Simulation summary

| Crystal | Theory | Remark | log10 of the forward rate constant in s⁻¹ at 200 °C | log10 of the forward rate constant in s⁻¹ at 300 °C | log10 of the forward rate constant in s⁻¹ at 400 °C | log10 of the site-normalized backward rate constant in s⁻¹ at unit coverages, 300 °C |
|---|---|---|---|---|---|---|
| ligand-dissociation step Ru(cyclo[CH2CHCHCHCHCH])(C6H6)* ⟶ Ru(C6H6)* + cyclo[CH2CHCHCHCHCH]* at the Ru(0001) surface | harmonic transition-state theory on rev-vdW-DF2 | this method missed its lab check on barriers; the barrier may be far too high, as the path may not begin at the reactant's lowest pose | 3.5 | 5.4 | 6.8 | 0.6 |
| C–F bond cleavage in chemisorbed CF, leaving C and F adatoms on Mo(110) | harmonic transition-state theory on optB88-vdW//rev-vdW-DF2 | the same calculation in rev-vdW-DF2 missed its lab check on barriers | 6.5 | 7.7 | 8.4 | -5.7 |